{"formula": "Cd2WS4Br2", "sg": "Cm", "xc": "r²SCAN+rVV10 with independent particles and HSE06's gap, at long wavelengths", "static birefringence Δn (IPA)": 0.061, "zero-frequency IPA refractive index n(0)": 2.59}
{"formula": "SrSn4Ta4O15", "sg": "P-3m1", "xc": "DFT-r2SCAN", "magnetization M [μ_B/atom]": 0.00}
{"formula": "Zr5Po3Cl22", "sg": "P1", "xc": "HSE06+D3", "magnetization M [μ_B/atom]": 0.00}
{"formula": "Rb2HgTe2", "sg": "Ibam", "xc": "r²SCAN+rVV10", "total (electronic + ionic) dielectric constant": 9.2}